DFT results

When B2 ruthenium aluminide (ε_[111] = -1%, uniaxial) is calculated with PET-OMAD-S (machine-learned potential) (remark: without LO-TO splitting), the maximum zone-center phonon frequency (no LO-TO splitting) is 332 cm^-1.

We ran PBEsol on Hg2SSe in P4/mmm and found that its minimum optical phonon frequency ω_min at the Γ point (imaginary modes negative) is 38.15 cm^-1.

We ran r²SCAN+rVV10 on molysite (iron(III) chloride) in R-3 (remark: doubtful) and found that its hole conductivity effective mass (directional harmonic mean) is 2.216 m_0.

When Ti4NbN5 in R-3m (+1.6% strain along [0001], no Poisson relaxation) is calculated with PET-OMat-S (machine-learned potential), the E_strained − E_unstrained is 3.410 meV atom⁻¹ and the uniaxial stress (tension positive) is 6.818 GPa.